PET-MAD-S 1.6+D3(BJ) (machine-learned potential) predicts that an atomically thin sheet of W4TeSe7 has a mixing energy relative to isostructural WTe2 and WSe2 sheets of -6.181 meV per atom. PET-OMAD-S (machine-learned potential) predicts that the point defect Sn(In)^{×} in Nb6InSn (Pm-3) (32-atom cell, μ_i = μ_i(pure element)) has a defect formation energy of -0.86 eV. DFT (PBE) gives face-centered cubic Ti a N(E) within ~0.2 eV of E_F of 1.637 states/eV per atom and a Fermi velocity averaged over the Fermi surface of 3.567 10⁵ m/s. DFT (PBE) gives TiWO5 (Pmn2_1) a V/N of 13.5 Å³ per atom. r2SCAN+D3(BJ) gives the point defect Cl(S) in AgGaOS (Pmm2) (25% Cl doping) a N(E) within ~0.4 eV of E_F of 0.121 states/eV per atom. r2SCAN meta-GGA predicts that the point defect v(Pd)^{×} in AuCu3-type LuPd3 (32-site supercell) (remark: doubtful) has a N(E) within ~0.4 eV of E_F of 0.413 states/eV per atom. DFT (PBEsol) predicts that MgCdZn2O4 (Amm2) has a harmonic average of the effective mass of holes over crystal directions of 0.481 m0, a polycrystalline shear modulus in the Voigt-Reuss-Hill approximation of 27.31 GPa, a Hill Young's modulus E_H of 75.86 GPa, a maximum zone-centre phonon frequency ω_max of the modelled cell of 572.1 1/cm, a ΔH_mix relative to MgZnO2 (Cmmm) and CdZnO2 (Cmmm) of 14.41 meV per atom and an isotropic Poisson ratio (VRH) of 0.389. DFT (PBEsol) predicts that the (11-20) surface of CuFeSe2 (P3m1) (5.9 Å film) (remark: doubtful: it includes the strain energy of another functional's geometry) has a surface energy σ of 0.19 J/m^2. PBE+D3(BJ) gives the (001) surface of stishovite (SiO2) (P42/mnm) (4.0 Å film) (remark: doubtful: it includes the strain energy of another functional's geometry) a surface energy σ of 3.23 J/m^2. In experiments on SiO2 (amorphous), the mean surface energy is 0.259 J/m² (296 K, heat of solution). r2SCAN meta-GGA gives NiAs-type VP(10-10) surface (d_slab = 13.4 Å) a calculated E_g of 0.00 eV. revPBE+D3(BJ) predicts that Sn substituting for As (site 1 of 2) in Al5P3As2 (R3m) (1 in 6) (remark: doubtful: the moment doesn't fit the electron count, so bands are partly filled on this k-mesh) has a calculated maximum gap around the Fermi energy of 0.351 eV and a calculated gap between the highest occupied and lowest unoccupied levels of 0.000 eV. optB88-vdW predicts that a neutral Ga vacancy in GaAl2P2Sb (P3m1) (24-atom cell, from the pure elements) (remark: doubtful: it includes the strain energy of another functional's geometry) has a defect formation energy of 2.82 eV.